Calculated properties

formula & symmetry & theory & μ_0M_s [T] & spin polarisation P(E_F) [%] \\
\hline
Os₇Sc₄Ge₆ & Im-3m & r2SCAN & 0.052 & -12 \\